Calculated properties

PET-OMat-S (machine-learned potential) gives MoCo$_8$Ni intermetallic (P3m1) a shear modulus (Hill average) of 81.44 GPa, a Young's modulus (Hill average) of 213.6 GPa, an elastic constant C11 of 299.8 GPa, an elastic constant C12 of 167.3 GPa, an elastic constant C13 of 104.0 GPa and an elastic constant C33 of 348.2 GPa.